Relaxed structures from a DFT study of P on Si's site near the interface of SiO2 on Si0.75Ge0.25(001) strained to Si

They can include metastable forms and reference structures, such as a clean host or a free molecule. Learned potentials proposed many of the starting structures, and made any amorphous part.

A periodic cell (Ge20H6O69PSi112, net moment 1 μB), relaxed in r2SCAN:
208
Lattice="10.8886 0 0 0 10.8886 0 0.5327 0.1803 30.2467" pbc="T T T"
O 2.838 8.215 0.139
O 8.347 2.72 0.236
Si 4.447 4.113 0.621
Si 1.687 7.113 0.584
Si 3.964 9.333 0.61
Si 1.307 1.303 0.704
Si 7.474 7.392 0.748
Si 9.172 9.111 0.743
Si 7.28 1.566 0.751
Si 9.459 3.79 0.831
Si 2.846 5.424 1.823
Si 5.602 8.221 1.93
Si 2.854 0.059 1.953
Si 5.712 2.773 2.047
Si 8.337 5.538 1.956
Si 0.123 8.213 1.959
Si 8.32 10.861 2.09
Si 0.064 2.624 2.172
Si 4.22 6.796 3.245
Si 4.231 1.423 3.316
Si 1.518 4.096 3.301
Si 1.49 9.58 3.329
Si 7.015 4.17 3.389
Si 9.714 6.823 3.363
Si 6.867 9.572 3.396
Si 9.629 1.3 3.517
Si 2.885 8.197 4.64
Si 2.887 2.785 4.695
Ge 0.154 5.434 4.747
Ge 5.545 5.469 4.732
Si 8.309 8.206 4.696
Ge 5.522 0.043 4.778
Si 8.324 2.781 4.775
Ge 0.142 10.846 4.834
Ge 1.527 1.433 6.145
Si 4.192 4.109 6.142
Ge 1.54 6.869 6.115
Ge 6.949 6.869 6.136
Si 4.161 9.53 6.131
Ge 6.934 1.438 6.165
Si 9.67 4.093 6.171
Si 9.616 9.503 6.172
Si 5.544 2.786 7.535
Si 2.867 5.481 7.525
Si 8.307 5.463 7.515
Si 5.546 8.225 7.52
Si 11.008 8.19 7.519
Si 2.851 10.909 7.523
Si 8.295 10.908 7.526
Si 11.018 2.765 7.555
Si 4.18 1.422 8.87
Si 9.636 1.393 8.892
Si 1.508 4.124 8.894
Si 6.941 4.112 8.882
Si 9.649 6.839 8.872
Si 4.194 6.866 8.896
Si 1.476 9.558 8.878
Si 6.913 9.572 8.887
Si 8.296 8.211 10.218
Ge 5.522 0.061 10.266
Si 2.871 2.788 10.267
Si 8.282 2.751 10.259
Ge 5.557 5.469 10.268
Ge 10.996 5.468 10.274
Si 2.842 8.243 10.265
Ge 10.997 10.91 10.289
Si 9.633 4.076 11.641
Si 9.592 9.54 11.645
Ge 1.516 1.436 11.687
Ge 6.878 1.451 11.715
Si 4.202 4.116 11.692
Ge 1.492 6.877 11.69
Ge 6.96 6.862 11.663
Si 4.152 9.612 11.674
Si 11.005 2.797 13.043
Si 8.284 5.396 13.018
Si 10.914 8.198 13.039
Si 5.551 8.27 12.971
Si 8.225 10.874 13.011
Si 2.85 0.079 13.129
Si 2.89 5.493 13.056
Si 5.51 2.82 13.166
Si 9.558 1.405 14.276
Si 1.522 4.144 14.406
Si 9.59 6.753 14.368
Si 4.254 6.938 14.351
Si 6.883 9.528 14.416
Si 1.39 9.569 14.359
Si 6.927 4.179 14.512
Si 4.166 1.473 14.586
Si 10.978 0.153 15.62
Si 8.207 8.052 15.729
Si 2.824 8.267 15.651
Si 8.334 2.754 15.777
Ge 11.068 5.542 15.799
Si 2.971 3.064 15.936
Ge 5.73 5.79 15.851
Ge 5.606 10.937 15.871
O 1.094 1.31 16.212
O 9.42 8.859 16.477
Si 10.004 3.834 17.036
Si 4.101 4.71 17.078
Si 1.779 6.776 17.09
Si 4.03 9.622 17.091
Si 7.253 1.198 17.18
Si 9.741 10.177 17.355
Si 0.792 2.273 17.502
O 2.299 2.88 17.511
Ge 7.022 7.099 17.528
O 2.951 5.764 17.634
O 8.392 0.136 17.738
H 3.113 10.543 17.828
H 9.541 4.469 18.339
O 6.521 1.931 18.442
O 4.804 4 18.36
O 1.172 7.622 18.378
Si 5.414 8.533 18.601
O 10.432 9.561 18.72
O 0.352 1.351 18.766
Si 6.033 3.314 19.131
O 7.28 4.316 19.226
P 10.714 8.01 19.189
Si 8.102 5.713 19.389
O 5.956 9.838 19.466
O 4.786 7.513 19.729
Si 10.921 1.375 20.358
O 5.539 3.022 20.619
O 0.505 8.367 20.613
O 9.33 1.223 20.674
O 0.542 2.804 20.877
O 7.964 6.139 20.985
Si 5.702 10.343 20.99
O 0.787 0.13 21.087
O 4.613 0.636 21.159
Si 4.689 7.588 21.346
O 3.074 2.724 21.528
O 7.1 10.896 21.549
Si 4.582 2.195 21.602
O 1.7 5.028 21.567
Si 11.089 9.607 21.632
Si 8.652 0.268 21.808
O 3.161 7.288 21.759
O 5.155 9.065 21.828
O 9.477 9.757 21.792
Si 1.655 3.421 21.865
O 5.629 6.489 22.052
Si 7.121 5.964 22.371
Si 2.405 6.105 22.546
O 7.052 4.411 22.849
O 5.216 2.428 23.075
O 0.862 9.257 23.055
O 8.798 0.958 23.256
O 1.156 3.093 23.364
O 3.502 5.236 23.358
O 1.379 6.739 23.613
O 7.72 6.864 23.582
Si 6.236 3.422 23.851
H 1.701 3.352 24.114
Si 0.682 8.088 24.162
O 10.02 7.763 24.381
Si 8.159 1.17 24.72
O 7.24 2.502 24.716
O 5.39 4.342 24.884
Si 3.968 5.1 24.887
Si 8.62 7.18 24.891
O 7.277 10.745 25.122
O 1.323 8.572 25.548
O 2.792 4.202 25.559
O 4.1 6.56 25.552
O 9.394 1.411 25.734
O 8.82 5.788 25.71
O 7.98 8.304 25.88
O 5.474 8.826 25.946
H 2.821 10.56 26.025
Si 6.936 9.522 26.138
O 0.808 2.689 26.396
Si 4.578 7.657 26.644
Si 2.152 9.415 26.652
Si 10.202 2.229 26.863
Si 2.085 3.562 26.862
O 9.392 3.597 27.203
Si 9.022 5.181 27.197
O 3.273 8.392 27.265
O 3.168 2.603 27.575
O 5.331 4.156 27.64
O 6.98 10.17 27.633
O 1.684 4.772 27.844
O 5.432 6.84 27.763
O 1.135 9.966 27.787
O 5.434 1.45 27.948
O 10.233 6.023 27.9
O 7.645 5.377 28.016
O 10.386 1.194 28.102
Si 4.623 2.817 28.24
Si 6.066 5.45 28.314
Si 6.205 0.228 28.699
Si 0.619 5.54 28.783
Si 11.06 10.776 28.801
O 9.948 9.759 29.41
O 1.406 6.759 29.497
O 5.139 10.202 29.51
H 7.725 7.343 29.558
O 7.264 0.93 29.691
O 4.471 3.113 29.828
O 10.938 4.481 29.853
O 5.821 5.36 29.922
H 2.358 2.441 29.969
O 0.995 0.36 30.104

A periodic cell (Ge20H6O69PSi112, net moment 1 μB), relaxed in r2SCAN:
208
Lattice="10.8886 0 0 0 10.8886 0 0.5327 0.1803 30.2467" pbc="T T T"
O 2.818 8.221 0.136
O 8.324 2.74 0.241
Si 1.663 7.127 0.59
Si 3.942 9.341 0.612
Si 1.291 1.285 0.687
Si 4.409 4.118 0.661
Si 7.461 7.399 0.747
Si 9.158 9.117 0.739
Si 7.256 1.59 0.761
Si 9.447 3.794 0.842
Si 2.811 5.434 1.836
Si 5.585 8.226 1.923
Si 2.84 0.067 1.956
Si 8.328 5.549 1.957
Si 0.106 8.227 1.964
Si 5.693 2.784 2.066
Si 8.302 10.871 2.078
Si 0.049 2.608 2.163
Si 4.202 6.804 3.24
Si 4.217 1.427 3.321
Si 1.495 4.09 3.298
Si 1.475 9.588 3.328
Si 7.004 4.184 3.389
Si 9.702 6.834 3.365
Si 6.852 9.579 3.386
Si 9.61 1.299 3.511
Si 2.872 8.204 4.634
Si 2.875 2.793 4.694
Ge 0.14 5.435 4.741
Ge 5.533 5.481 4.725
Si 8.297 8.221 4.689
Ge 5.512 0.048 4.774
Si 8.313 2.788 4.764
Ge 0.128 10.851 4.827
Ge 1.514 1.435 6.131
Si 4.187 4.117 6.136
Ge 1.531 6.87 6.104
Ge 6.939 6.881 6.12
Si 4.15 9.535 6.12
Ge 6.926 1.448 6.155
Si 9.658 4.095 6.16
Si 9.605 9.515 6.17
Si 5.544 2.798 7.527
Si 11.011 2.767 7.535
Si 2.865 5.489 7.517
Si 8.296 5.472 7.491
Si 5.539 8.233 7.503
Si 10.999 8.194 7.505
Si 2.84 10.914 7.505
Si 8.289 10.93 7.521
Si 4.175 1.426 8.843
Si 9.639 6.838 8.848
Si 9.629 1.418 8.891
Si 1.504 4.117 8.866
Si 6.941 4.135 8.872
Si 4.197 6.878 8.884
Si 1.47 9.56 8.859
Si 6.906 9.582 8.863
Ge 5.513 0.066 10.237
Si 2.871 2.788 10.239
Ge 10.996 5.461 10.234
Si 8.28 8.209 10.184
Si 2.845 8.253 10.247
Si 8.295 2.806 10.261
Ge 5.561 5.487 10.264
Ge 10.987 10.908 10.264
Ge 1.521 1.424 11.646
Ge 1.503 6.849 11.638
Si 9.581 9.521 11.601
Ge 6.869 1.48 11.653
Si 4.195 4.127 11.663
Si 9.65 4.133 11.67
Ge 6.953 6.894 11.667
Si 4.153 9.623 11.662
Si 8.208 10.89 12.917
Si 11.047 2.798 13.005
Si 2.891 5.495 13.043
Si 10.93 8.165 12.964
Si 5.533 8.288 12.985
Si 2.845 0.078 13.11
Si 5.506 2.833 13.118
Si 8.319 5.501 13.055
Si 9.591 1.367 14.156
Si 1.403 9.491 14.283
Si 1.559 4.116 14.399
Si 6.946 4.193 14.431
Si 4.229 6.945 14.369
Si 9.65 6.86 14.45
Si 6.87 9.618 14.371
Si 4.153 1.494 14.544
Si 10.881 10.857 15.499
Si 8.336 2.7 15.593
Si 2.753 8.219 15.708
Si 8.325 8.35 15.713
Ge 11.065 5.46 15.784
Ge 5.74 5.76 15.8
Ge 5.548 10.979 15.863
Si 3.021 3.047 15.977
O 1.027 0.99 16.261
Si 10.004 3.662 16.897
Si 9.427 9.91 17.017
Si 7.25 1.265 17.082
Si 4.216 4.671 17.145
Si 1.762 6.614 17.124
Si 3.873 9.738 17.062
Ge 6.814 7.427 17.271
Si 0.751 2.083 17.428
O 2.258 2.706 17.449
O 8.329 0.132 17.585
O 3.002 5.671 17.655
H 2.937 10.7 17.701
H 9.437 3.995 18.206
O 6.76 2.135 18.364
O 0.95 7.23 18.411
O 5.054 4.157 18.451
Si 5.23 8.67 18.57
O 11.167 1.311 18.768
O 7.675 6.985 18.805
Si 6.324 3.462 19.182
O 7.591 4.452 19.383
O 9.954 5.919 19.46
O 5.897 9.879 19.468
Si 8.333 5.868 19.731
O 4.672 7.565 19.652
P 0.411 6.735 19.876
O 10.693 8.167 20.343
Si 10.893 1.186 20.351
O 5.829 2.992 20.631
O 9.301 1.129 20.712
O 0.634 10.658 20.848
O 0.675 2.466 21.044
Si 5.631 10.335 21.007
O 4.607 0.683 21.133
O 3.27 2.878 21.287
O 8.19 6.138 21.325
Si 4.625 7.55 21.279
Si 4.723 2.249 21.53
Si 10.827 9.329 21.468
O 7.017 10.863 21.62
O 3.132 7.079 21.699
O 4.988 9.057 21.782
Si 8.577 0.227 21.861
Si 1.817 3.157 21.943
O 1.605 4.769 21.915
O 5.693 6.531 21.922
O 9.308 9.676 21.9
Si 7.107 6.024 22.515
Si 2.432 5.952 22.634
O 0.768 8.911 22.78
O 6.992 4.484 23.004
O 5.234 2.449 23.056
O 8.762 0.965 23.279
O 1.672 2.519 23.418
O 3.651 5.207 23.394
O 1.491 6.64 23.754
O 7.554 6.957 23.767
Si 6.21 3.407 23.927
Si 0.671 7.986 24.102
H 2.037 3.003 24.166
O 10.024 7.621 24.402
Si 8.145 1.155 24.752
O 7.224 2.478 24.763
O 5.349 4.217 25.03
Si 3.984 5.059 24.955
Si 8.595 7.185 24.987
O 7.274 10.723 25.146
O 1.299 8.722 25.384
O 2.737 4.213 25.564
O 4.144 6.52 25.604
O 9.379 1.404 25.765
O 8.752 5.771 25.773
O 8.061 8.346 25.997
O 5.51 8.797 25.982
H 2.823 10.628 26.027
Si 6.954 9.522 26.191
O 0.756 2.719 26.425
Si 2.12 9.462 26.57
Si 4.564 7.661 26.668
Si 10.163 2.232 26.902
Si 2.035 3.589 26.878
O 3.216 8.404 27.178
O 9.332 3.585 27.259
Si 8.962 5.168 27.258
O 3.116 2.636 27.603
O 5.255 4.205 27.699
O 1.081 9.962 27.714
O 6.958 10.211 27.665
O 1.646 4.819 27.839
O 5.378 6.882 27.847
O 5.388 1.486 27.965
O 10.171 6.022 27.951
O 10.366 1.199 28.137
O 7.588 5.378 28.075
Si 4.57 2.845 28.273
Si 6.011 5.482 28.376
Si 6.164 0.266 28.714
Si 0.584 5.558 28.803
Si 11.052 10.76 28.781
O 9.945 9.746 29.404
O 1.368 6.782 29.508
O 5.099 10.227 29.514
H 7.716 7.352 29.557
O 7.22 0.967 29.706
O 4.43 3.12 29.866
O 10.944 4.478 29.872
H 2.322 2.437 29.958
O 5.783 5.38 29.983
O 1.03 0.315 30.07

A periodic cell (Ge20H6O69PSi112, charge -1), relaxed in r2SCAN:
208
Lattice="10.8886 0 0 0 10.8886 0 0.5327 0.1803 30.2467" pbc="T T T"
O 2.851 8.218 0.127
O 8.356 2.722 0.223
Si 4.477 4.103 0.616
Si 1.701 7.112 0.57
Si 3.985 9.333 0.6
Si 1.333 1.313 0.703
Si 7.297 1.56 0.742
Si 7.491 7.403 0.749
Si 9.195 9.12 0.744
Si 9.468 3.798 0.814
Si 2.864 5.424 1.811
Si 2.877 0.066 1.948
Si 5.616 8.228 1.933
Si 5.733 2.772 2.05
Si 8.353 5.546 1.955
Si 0.143 8.216 1.957
Si 8.336 10.868 2.092
Si 0.072 2.632 2.16
Si 4.228 6.803 3.245
Si 4.243 1.433 3.321
Si 1.526 4.105 3.296
Si 1.504 9.59 3.327
Si 7.027 4.181 3.391
Si 9.725 6.837 3.367
Si 6.877 9.585 3.401
Si 9.637 1.318 3.517
Si 2.893 8.208 4.644
Si 2.893 2.799 4.699
Ge 5.554 5.481 4.738
Si 8.319 8.224 4.706
Ge 5.531 0.057 4.787
Si 8.333 2.797 4.783
Ge 0.165 5.447 4.751
Ge 0.152 10.861 4.832
Ge 1.544 6.887 6.124
Ge 6.954 6.888 6.144
Si 4.165 9.546 6.139
Ge 1.528 1.451 6.151
Ge 6.936 1.461 6.176
Si 4.193 4.127 6.153
Si 9.673 4.114 6.182
Si 9.622 9.531 6.185
Si 8.298 0.053 7.546
Si 2.871 5.503 7.541
Si 8.307 5.486 7.531
Si 5.551 8.246 7.532
Si 11.009 8.21 7.531
Si 2.849 10.927 7.531
Si 5.544 2.807 7.55
Si 11.02 2.786 7.565
Si 4.173 1.442 8.882
Si 9.628 1.439 8.919
Si 1.502 4.147 8.908
Si 6.931 4.144 8.903
Si 4.201 6.891 8.915
Si 9.646 6.866 8.891
Si 1.475 9.579 8.893
Si 6.913 9.599 8.901
Si 8.288 8.238 10.241
Ge 5.514 0.084 10.281
Si 2.867 2.813 10.281
Si 8.279 2.815 10.299
Ge 5.553 5.497 10.306
Ge 10.991 5.49 10.296
Si 2.847 8.267 10.284
Ge 10.981 10.929 10.296
Ge 1.491 1.464 11.682
Ge 6.859 1.494 11.718
Si 4.179 4.148 11.725
Si 9.606 4.162 11.711
Ge 1.498 6.894 11.704
Ge 6.96 6.895 11.704
Si 4.156 9.631 11.705
Si 9.58 9.567 11.67
Si 10.979 2.819 13.041
Si 10.921 8.214 13.044
Si 5.546 8.282 13.022
Si 8.197 10.92 13.016
Si 2.832 0.114 13.119
Si 2.855 5.505 13.111
Si 8.305 5.529 13.142
Si 5.515 2.872 13.186
Si 9.52 1.46 14.278
Si 1.389 9.587 14.343
Si 1.415 4.176 14.432
Si 4.244 6.944 14.409
Si 6.884 9.571 14.446
Si 9.671 6.872 14.534
Si 4.133 1.509 14.555
Si 6.939 4.221 14.56
Si 10.841 10.954 15.572
Si 2.761 8.248 15.676
Si 8.34 2.804 15.829
Si 8.321 8.293 15.85
Ge 5.528 10.957 15.846
Si 2.902 3.08 15.88
Ge 5.726 5.794 15.945
Ge 10.893 5.375 15.958
O 0.904 1.167 16.316
Si 1.667 6.694 17.036
Si 7.172 1.225 17.115
Si 4.024 4.692 17.082
Si 3.998 9.61 17.079
Si 9.416 9.937 17.092
O 2.231 2.817 17.411
Ge 7.086 7.15 17.544
O 8.28 0.114 17.642
Si 0.724 2.211 17.559
Si 9.744 3.675 17.584
O 2.886 5.752 17.623
H 3.113 10.517 17.869
O 1.047 7.535 18.323
O 6.428 1.918 18.399
O 4.591 3.881 18.374
O 10.223 9.379 18.434
H 9.079 2.754 18.587
O 9.492 5.04 18.588
Si 5.431 8.554 18.57
O 0.517 1.262 18.872
Si 5.897 3.282 19.084
O 7.031 4.4 19.093
P 10.603 7.945 19.121
Si 8.101 5.607 19.199
O 5.944 9.852 19.47
O 4.782 7.519 19.677
Si 10.934 1.357 20.402
O 0.481 8.47 20.457
O 5.5 2.976 20.604
O 9.337 1.163 20.669
O 8.137 5.985 20.823
O 0.498 2.794 20.965
Si 5.713 10.314 21.005
O 0.774 0.14 21.206
O 4.613 0.587 21.23
Si 4.765 7.538 21.292
Si 4.579 2.159 21.623
O 3.057 2.655 21.589
O 1.752 4.99 21.593
Si 11.079 9.575 21.604
O 7.106 10.874 21.577
Si 8.666 0.219 21.804
O 3.256 7.22 21.763
O 5.213 9.005 21.826
O 9.466 9.693 21.804
Si 1.652 3.388 21.909
O 5.777 6.439 21.896
Si 7.266 5.891 22.204
Si 2.493 6.05 22.554
O 7.133 4.364 22.765
O 0.887 9.136 22.986
O 5.252 2.434 23.077
O 8.851 0.908 23.252
O 3.605 5.182 23.349
O 1.172 3.113 23.43
O 7.873 6.797 23.425
O 1.496 6.682 23.655
Si 6.313 3.421 23.803
H 1.768 3.345 24.148
Si 0.754 8.027 24.146
O 10.108 7.675 24.418
Si 8.21 1.158 24.701
O 7.314 2.501 24.677
Si 8.657 7.128 24.804
O 5.508 4.356 24.863
Si 4.065 5.072 24.879
O 7.301 10.755 25.126
O 4.164 6.541 25.536
O 1.391 8.596 25.505
O 2.896 4.177 25.575
O 9.447 1.393 25.719
O 8.787 5.753 25.672
O 7.977 8.276 25.75
O 5.492 8.826 25.948
Si 6.968 9.502 26.103
H 2.889 10.558 26.07
O 0.861 2.693 26.389
Si 4.616 7.639 26.636
Si 2.197 9.401 26.648
Si 10.252 2.221 26.841
Si 2.144 3.554 26.862
O 9.427 3.583 27.172
Si 9.046 5.165 27.157
O 3.299 8.354 27.259
O 3.207 2.582 27.591
O 5.377 4.133 27.633
O 7.028 10.129 27.616
O 1.73 4.765 27.842
O 10.276 6.01 27.829
O 5.476 6.821 27.752
O 1.159 9.935 27.776
O 5.48 1.424 27.932
O 7.691 5.36 28.017
O 10.436 1.191 28.084
Si 4.672 2.791 28.237
Si 6.109 5.432 28.307
Si 6.251 0.196 28.68
Si 0.64 5.538 28.753
Si 11.101 10.771 28.789
O 9.981 9.773 29.412
O 1.414 6.759 29.481
O 5.175 10.18 29.493
H 7.74 7.354 29.558
O 7.299 0.908 29.68
O 4.526 3.089 29.824
O 10.928 4.492 29.819
O 5.852 5.347 29.912
H 2.387 2.469 29.985
O 1.054 0.364 30.076

A periodic cell (Ge20H6O69PSi112, charge +1), relaxed in r2SCAN:
208
Lattice="10.8886 0 0 0 10.8886 0 0.5327 0.1803 30.2467" pbc="T T T"
O 2.839 8.215 0.14
O 8.351 2.721 0.233
Si 4.449 4.117 0.621
Si 1.688 7.115 0.583
Si 3.965 9.334 0.612
Si 1.312 1.304 0.707
Si 7.475 7.394 0.744
Si 9.171 9.114 0.74
Si 7.282 1.57 0.75
Si 9.464 3.791 0.822
Si 2.846 5.426 1.823
Si 8.341 5.538 1.95
Si 5.603 8.219 1.929
Si 2.857 0.059 1.956
Si 5.714 2.776 2.047
Si 0.123 8.215 1.956
Si 8.32 10.862 2.089
Si 0.066 2.626 2.17
Si 4.221 6.795 3.244
Si 4.234 1.423 3.315
Si 1.52 4.095 3.299
Si 1.49 9.579 3.328
Si 7.019 4.171 3.386
Si 9.715 6.823 3.359
Si 6.868 9.57 3.394
Si 9.63 1.301 3.514
Si 2.884 8.195 4.638
Si 2.887 2.783 4.693
Ge 0.153 5.433 4.743
Ge 5.546 5.466 4.729
Si 8.309 8.203 4.692
Ge 5.521 0.04 4.775
Si 8.324 2.78 4.773
Ge 0.141 10.844 4.83
Ge 1.527 1.429 6.141
Si 4.193 4.105 6.139
Ge 1.539 6.865 6.111
Ge 6.95 6.866 6.132
Si 4.161 9.527 6.128
Ge 6.934 1.435 6.161
Si 9.67 4.092 6.169
Si 9.616 9.499 6.168
Si 5.543 2.78 7.531
Si 11.018 2.761 7.55
Si 2.866 5.475 7.52
Si 8.305 5.46 7.513
Si 5.546 8.22 7.515
Si 11.006 8.184 7.515
Si 2.849 10.904 7.52
Si 8.294 10.903 7.52
Si 4.177 1.416 8.867
Si 9.634 1.387 8.884
Si 1.508 4.117 8.89
Si 6.939 4.106 8.878
Si 9.647 6.835 8.871
Si 4.193 6.86 8.889
Si 1.474 9.551 8.873
Si 6.913 9.567 8.883
Si 8.293 8.206 10.216
Si 8.28 2.743 10.25
Si 2.868 2.78 10.265
Ge 5.551 5.46 10.262
Ge 10.994 5.458 10.271
Si 2.841 8.235 10.257
Ge 5.517 10.94 10.261
Ge 10.994 10.903 10.282
Si 9.632 4.06 11.635
Si 9.589 9.536 11.641
Ge 1.514 1.424 11.681
Ge 6.87 1.445 11.705
Si 4.198 4.111 11.692
Ge 1.495 6.868 11.682
Ge 6.954 6.853 11.655
Si 4.147 9.602 11.669
Si 11 2.777 13.038
Si 8.278 5.382 13.002
Si 10.922 8.197 13.028
Si 5.542 8.254 12.967
Si 8.22 10.875 13.004
Si 2.88 5.479 13.06
Si 2.847 10.955 13.125
Si 5.503 2.809 13.163
Si 9.557 1.389 14.281
Si 9.607 6.727 14.336
Si 1.512 4.121 14.403
Si 4.235 6.937 14.356
Si 6.861 9.537 14.401
Si 1.389 9.562 14.363
Si 6.936 4.159 14.503
Si 4.157 1.461 14.582
Si 10.974 0.138 15.628
Si 8.243 8.07 15.652
Si 2.803 8.254 15.67
Si 8.338 2.745 15.783
Ge 11.061 5.527 15.796
Ge 5.691 5.733 15.841
Si 2.947 3.032 15.936
Ge 5.597 10.936 15.881
O 1.064 1.322 16.211
O 9.432 8.838 16.461
Si 9.998 3.839 17.057
Si 4.062 4.673 17.09
Si 1.757 6.751 17.099
Si 3.996 9.637 17.092
Si 7.263 1.185 17.176
Ge 6.919 7.212 17.407
Si 9.737 10.148 17.363
Si 0.778 2.263 17.52
O 2.29 2.857 17.525
O 2.934 5.745 17.652
O 8.381 10.991 17.734
H 3.089 10.555 17.843
O 4.767 3.959 18.375
H 9.531 4.423 18.357
O 1.118 7.564 18.397
O 6.571 1.946 18.451
Si 5.362 8.581 18.638
O 10.356 9.478 18.74
O 11.213 1.311 18.757
Si 6.022 3.304 19.119
O 7.232 4.399 19.146
P 10.664 7.94 19.206
Si 7.718 5.904 19.35
O 5.925 9.87 19.487
O 4.85 7.498 19.764
Si 10.927 1.34 20.358
O 5.612 3.047 20.632
O 0.427 8.291 20.632
O 9.339 1.211 20.694
O 0.587 2.76 20.861
O 7.894 6.202 20.925
Si 5.691 10.372 21.021
O 0.785 10.957 21.046
O 4.626 0.683 21.171
Si 4.677 7.607 21.384
O 3.124 2.791 21.491
Si 4.618 2.242 21.611
O 1.668 5.022 21.593
Si 11.07 9.568 21.634
O 7.103 10.889 21.566
O 3.149 7.272 21.745
Si 8.655 0.265 21.835
O 5.108 9.099 21.841
O 9.465 9.745 21.817
Si 1.675 3.409 21.861
O 5.638 6.536 22.106
Si 7.127 6.005 22.4
Si 2.397 6.095 22.56
O 7.085 4.449 22.839
O 0.881 9.238 23.037
O 5.246 2.475 23.081
O 8.8 0.966 23.271
O 1.2 3.021 23.349
O 3.512 5.236 23.354
O 7.798 6.906 23.55
O 1.391 6.738 23.636
Si 6.269 3.462 23.862
H 1.721 3.293 24.112
Si 0.717 8.101 24.182
O 10.058 7.79 24.43
Si 8.164 1.186 24.738
O 7.272 2.539 24.717
O 5.424 4.398 24.874
Si 3.978 5.115 24.891
Si 8.649 7.208 24.908
O 7.259 10.775 25.127
O 4.089 6.581 25.545
O 1.387 8.615 25.535
O 2.818 4.194 25.554
O 9.401 1.41 25.747
O 8.812 5.805 25.709
O 7.981 8.333 25.867
O 5.475 8.833 25.938
Si 6.929 9.541 26.14
H 2.863 10.599 26.081
O 0.815 2.7 26.381
Si 4.582 7.666 26.648
Si 2.183 9.444 26.677
Si 10.214 2.238 26.868
Si 2.092 3.568 26.859
O 9.399 3.607 27.191
Si 9.024 5.188 27.197
O 3.289 8.404 27.287
O 3.164 2.608 27.581
O 5.329 4.157 27.635
O 6.978 10.177 27.635
O 1.684 4.788 27.824
O 5.442 6.838 27.751
O 1.136 9.971 27.791
O 5.431 1.452 27.947
O 10.234 6.033 27.894
O 7.647 5.374 28.014
O 10.404 1.211 28.11
Si 4.622 2.819 28.243
Si 6.068 5.449 28.312
Si 6.202 0.234 28.703
Si 0.621 5.546 28.777
Si 11.064 10.784 28.808
O 9.946 9.77 29.409
O 1.408 6.76 29.495
O 5.139 10.205 29.513
H 7.725 7.344 29.555
O 7.263 0.937 29.692
O 4.473 3.116 29.83
O 10.941 4.479 29.84
O 5.819 5.364 29.919
H 2.363 2.439 29.97
O 1 0.357 30.114
